With rev-vdW-DF2, we obtain for P_Mo defect 2.4 Å beneath the Si-terminated hexagonal MoSi2(10-11) surface (P moves off-site on relaxation) (remark: this method missed its lab check on pure metals; metastable, as a structure with a displaced host atom lies lower) a substitution energy of P for Mo (P referenced to gas-phase PH3 minus 3/2 H2, Mo to solid Mo) of 2.55 eV and a segregation energy E_seg with respect to the same type of site at a depth of 4.6 Å (negative if this site is favoured) of -1.30 eV.

With r2SCAN+rVV10, we obtain for the etch step (*N)SiF3 + PF5(g) → *N(PF4) + SiF4(g) (PF5 breaking the last Si-N back bond; once the site has reacted with 2 HF; the site also has a dative bond) on beta-Si3N4 (0001) surface bearing 6.0 NH2 and 6.0 NH per nm² (1.50 nm^2 surface supercell) (remark: not checked against measurements; the reference surface relaxed to a lower form) an adsorption energy of the reactant in the initial state, negative when bound of -0.35 eV.

With RPBE on rescaled rev-vdW-DF2 geometries, we obtain for atomic P on the Al/Co-terminated CoAl(110) surface (1.5 P atoms/nm², most stable site) (remark: the same calculation in rev-vdW-DF2 missed its lab check on pure metals) an energy of adsorption per phosphorus atom from PH3 gas with 3/2 H2 gas given off (negative for an exothermic process) of -1.14 eV.

Calculations on a neutral Nb atom interacting with a neutral W atom in vacuum (most stable electronic state found) with scalar-relativistic r2SCAN yield an E_HOMO at R = 1.4 Å of -3.30 eV, an E_HOMO at R = 1.5 Å of -3.58 eV, an E_HOMO at R = 1.6 Å of -3.91 eV, an E_HOMO at R = 1.8 Å of -4.19 eV and an E_HOMO at R = 2 Å of -4.11 eV.

Calculations on amorphous In-Ga-O (In:Ga = 2:1) containing one interstitial O2 molecule (relative to gas-phase O2 with the Fermi level at the bottom of the conduction band, in the configuration beside a void that for defect charge 0 is triplet O2, one oxygen atom bonded to indium at 2.46 Å and the other to no metal) with HSE06 (relaxed in HSE06) (remark: a learned potential made the glass; not checked against measurements, and a related check on crystals missed; without dispersion; one site in one model) yield a defect formation energy E^f[X^q] for q = 0 of 2.46 eV, a defect formation energy E^f[X^q] for q = -1 of 1.06 eV and a defect formation energy E^f[X^q] for q = -2 of 0.26 eV.

With PBEsol ΔSCF on r2SCAN+rVV10 geometries, we obtain for a Cl atom (bonded to Si) of intact adsorbed SiH2Cl2 on amorphous InGaZnO4 with 6.9 OH groups/nm² (adsorbate coverage of 0.86 per nm²) (remark: its lab check passed, but had no case like this; one small patch, and a learned potential made the glass; the surface is metastable, as it has a lower form; at best metastable, as a reacted form is lower) an EB(Cl 2p3/2) (adsorbate-free surface E_vac = 0, calibrated to one experimental line) of 204.37 eV.

With HSE06 (partly with r2SCAN force constants) + T-matrix and Boltzmann transport, we obtain for a bromine atom occupying a germanium lattice site (Br_Ge) in zinc-blende Ge0.5Si0.5 (ordered structure, +1 charge state, defect concentration 1×10²⁰ cm⁻³, electron-phonon scattering neglected) (remark: the same calculation in r2SCAN missed its lab check on dopants that give free carriers; rough, as its electronic state depends on the k-points; the real, disordered material conducts heat much less well; rough, as an atom is too loosely held to be harmonic) a suppression of the phonon thermal conductivity at room temperature of 73 % and an excess thermal resistivity at room temperature of 20 m K/kW.

With LAK, we obtain for NaLuPd6O8 [Pm-3] (r2SCAN structure) (remark: it has a gap, or nearly one, in some functional, so may be no metal) a vF (Fermi-surface average) of 1.88 ×10⁵ m/s.

With r2SCAN+rVV10, we obtain for SiH3(NiPr2) adsorbed on bare Si(100), with buckled dimers (p(2×2)) (coverage 0.85 per nm², intact) (remark: at best metastable, as a reacted form is lower in r2SCAN+rVV10) an E_def,surf of 0.11 eV, a distortion energy of the adsorbate, E_dist,ads of 0.25 eV, an adsorbate-surface interaction energy E_int at the adsorbed geometry of -1.51 eV and a nonlocal dispersion contribution to the adsorption energy of -0.41 eV.

Calculations on an isolated pair of neutral As and Te atoms (lowest electronic state found, spin-unrestricted) with scalar-relativistic Hartree-Fock (remark: unlike r2SCAN's) yield a number of unpaired electrons (nα − nβ) at r = 0.7 Å of 1.

With r2SCAN+rVV10, we obtain for the etch step *NiCl + *Cl → NiCl2(g) (the Ni is an adatom, and takes Cl from the terrace) on NiAl(110) with 1.1 Cl per nm² on the terrace (0.92 nm^2 surface supercell) (remark: not checked against measurements; the open-shell product is less sure) a ΔEr for forming the separated products of 2.62 eV and a desorption energy of the gaseous product from its lowest adsorbed form found of 2.84 eV.

With DD-RSH-CAM, we obtain for Rh on In's site in bixbyite In2O3 [Ia-3] (on the 8a site with 6 O neighbours at a mean 2.18 Å) a shortest Rh–O bond length, q = +4 of 1.84 Å, a Δr(Rh) from the lattice site, q = +4 of 0.00 Å, a shortest Rh–O bond length, q = +1 of 1.99 Å, a Δr(Rh) from the lattice site, q = +1 of 0.00 Å, a shortest Rh–O bond length, q = 0 of 2.07 Å and a Δr(Rh) from the lattice site, q = 0 of 0.00 Å.

Calculations on Zr3Rh5 [Cmcm, No. 63] (r2SCAN-optimized geometry with lattice parameters b < c < a) with LAK yield an areal ballistic conductance for transport normal to the (111) plane of 0.299 ×10¹⁵ S/m².

Calculations on the reaction [C4H10O3P]H* + Hf(NMe2)4 → [C4H10O3P]Hf(NMe2)3* + HNMe2 (Hf(NMe2)4 = tetrakis(dimethylamido)hafnium) at a full inhibitor layer of butylphosphonic acid (bound by BuPO3H2 + OH* → PC4H10O3* + H2O; 4.5 per nm²), less one molecule per cell, on hydroxylated m-ZrO2(-111) with 4.5 bridging OH/nm² (1.33 nm² supercell, gas pressure 10 Pa) with transition-state theory on r2SCAN+rVV10 (remark: not checked against measurements; from a constrained structure, not a true saddle; the reference layer relaxed to a lower form; the top may be a constrained point on the way into the layer; with estimated vibrations) yield a log10 of the prefactor of the reaction from the adsorbed state in s⁻¹ at 250 °C of 7.1, a lg(k/s⁻¹) for the reaction starting from the adsorbed state, 250 °C of 7.1 and a decadic logarithm of the reaction probability per incident molecule at 250 °C of -5.1.

Calculations on an In atom (bonded to 5 O; 2.09 Å from the defect) at an O vacancy (charge +2; the missing O was bonded to 4 In; nearest metals In at 2.1 Å, In at 2.4 Å, In at 2.5 Å, In at 2.6 Å and Zn at 3.7 Å) in amorphous In-Ga-Zn oxide (In:Ga:Zn = 5:1:3) with LAK on r2SCAN geometries (remark: such values missed their lab check, which had only other elements; a learned potential made the glass) yield a ¹¹⁵In NMR quadrupolar coupling parameter C_Q of 193 MHz.

With r2SCAN+rVV10//rev-vdW-DF2, we obtain for SiH3OC(CH3)(CHC(CH3)(O))(ads) on Cu(111) (remark: the same calculation in rev-vdW-DF2 missed its lab check on binding energies; a lower, chelated state may have been missed; some starts fell apart, so it may be short-lived) a Gibbs free energy change on adsorption (harmonic) at 200 °C and 10 Pa of 0.00 eV, a Gibbs free energy change on adsorption (harmonic) at 300 °C and 10 Pa of 0.28 eV and a Gibbs free energy change on adsorption (harmonic) at 400 °C and 10 Pa of 0.54 eV.

Calculations on the reaction [C4H10O3P]* + Mo(CO)6 → [C4H10O3P]Mo(CO)5* + CO at a full inhibitor layer of butylphosphonic acid (bound by BuPO3H2 + OH* → PC4H10O3* + H2O; 5.4 per nm²), less one molecule per cell, on amorphous Al2O3 with 7.2 OH/nm² (simulation cell cross-section 1.11 nm²) with rev-vdW-DF2//r2SCAN+rVV10 (remark: not checked against measurements; one patch of a glass that a learned potential made; the reference layer relaxed to a lower form; the slab has a lower form) yield a reaction energy with the products still adsorbed, referenced to the separated reactants of 1.38 eV and a net reaction energy with reactants and products at infinite separation of 1.39 eV.

Calculations on gaseous TaCl4(NSi2H6)⁻ (doublet, anion of: tetrachloro(disilylamido)tantalum) with ωB97X-D3(BJ) yield a Hirshfeld charge on Ta of 0.48 e, a least positive Hirshfeld charge at a single Cl center of -0.28 e, a maximum Hirshfeld atomic charge q_max(Cl) of -0.27 e, a Hirshfeld charge on the disilylamido ligand of -0.37 e, a net Hirshfeld spin population at the Ta site of 0.77 and a lowest Hirshfeld spin population among the chlorine atoms of 0.05.

With optB88-vdW//rev-vdW-DF2, we obtain for the CH2CHCHCO/Rh(111) adsorption system (remark: the same calculation in rev-vdW-DF2 missed its lab check on binding energies) a Gibbs free energy change on adsorption (harmonic) at 200 °C and 10 Pa of -1.37 eV, a Gibbs free energy change on adsorption (harmonic) at 300 °C and 10 Pa of -1.06 eV and a Gibbs free energy change on adsorption (harmonic) at 400 °C and 10 Pa of -0.75 eV.

With HSE06//r2SCAN+rVV10, we obtain for the removal of one surface atom as ZnF2(g) on rearranged form of fluorinated wurtzite ZnO(10-10), with F, after replacing 3.0 O per nm² by 2 F each (1.34 nm² cell) (remark: not checked against measurements; a rebuilt layer, which a real surface needn't reach; an upper bound) an energy of removal at the most favourable site found, using surface ligands where any are needed of 2.53 eV.

With hybrid DFT (HSE06), we obtain for a copper atom occupying a germanium lattice site (Cu_Ge) in rutile germanium dioxide (charge -1, spin 1, about D2h symmetry, nucleus: Cu with 6 O at 1.94 to 1.96 Å, part of the defect and with the most spin) a net unpaired spin inside the atomic Voronoi polyhedron of 1.144 electrons, a local s-channel spin population (PAW-sphere projection) of -0.006 electrons, a net p-electron spin within the atom's projector augmented-wave sphere of -0.012 electrons and a d contribution to the site's PAW-sphere spin magnetisation of 1.164 electrons.

Calculations on an originally pristine α-quartz SiO2(0001) siloxane surface that has adsorbed 2.8 HBr per square nanometer (1.44 nm^2 surface supercell) with r2SCAN+rVV10 (remark: a rebuilt layer, which a real surface needn't reach; from a provisional projection) yield a ⟨ICOHP⟩ of intact Si–O back bonds before modification (lifted surface Si bearing 1 added Br) of -9.12 eV and an ICOHP_avg of retained Si–O back bonds following the modification step (lifted surface Si coordinated by 1 introduced Br) of -8.75 eV.

With r2SCAN+SOC + Boltzmann transport with a constant mean free path, we obtain for YAuIn [P-62m, No. 189] (cell and coordinates from the r²SCAN meta-GGA) (remark: not checked against measurements) an orbital MR (B ⊥ I, Bλ = 100 T nm, three-axis average) of 1.1 %, an orbital MR (B ⊥ I, Bλ = 1000 T nm, three-axis average) of 34 %, an orbital magnetoresistance with field parallel to current (average of three axes, B times mean free path = 100 T nm) of 0.42 % and an orbital magnetoresistance with field parallel to current (average of three axes, B times mean free path = 1000 T nm) of 12 %.

Calculations on H2 on bare beta-Ga2O3(010) (0.73 intact molecules per nm²) with RPBE-D3//r2SCAN+rVV10 (remark: the surface is metastable, as it has a lower form; at best metastable, as a reacted form is lower in r2SCAN+rVV10) yield an adsorption energy (negative if bound) of -0.15 eV.